Simulation summary

formula & space group & theory & result \\
\hline
Sr₂LaBiO₆ & R3̄, no. 148 & r2SCAN & average Bader volume per Sr atom 17.9 Å³; average Bader volume per La atom 18.4 Å³; average Bader volume per Bi atom 12.5 Å³; average Bader volume per O atom 15.8 Å³ \\
Ca₂GeSe₄ & Pnma, no. 62 & r²SCAN+rVV10 & average Bader volume per Ca atom 14.2 Å³; average Bader volume per Ge atom 15.8 Å³; average Bader volume per Se atom 38.8 Å³ \\